With DFT-r2SCAN, we obtain for RbGaP [C2/m] a theoretical largest eigenvalue gap in the neighborhood of the Fermi level of 0.765 eV and a theoretical HOMO-LUMO gap of 0.765 eV.